DFT results

Crystal	Case	Theory	off-center displacement of Ta [Å]
4H-SiC	tantalum-for-carbon substitution (Ta_C), 4H polytype, quasi-cubic (k) C site, charge +2, 1 unpaired electron, Ta relaxed off the site	r²SCAN	0.94